Calculated properties

| Compound | Symmetry | experiment | Functional | Energy of formation [eV/atom] |
|---|---|---|---|---|
| Zr3Cu | Pm-3m | - | r²SCAN | 0.07 |
| CoPt | Pm-3m | CoPt (P4/mmm): formation enthalpy -26.8 kJ/mol, or -0.139 eV/atom (ordered) | GGA-PBE | 0.10 |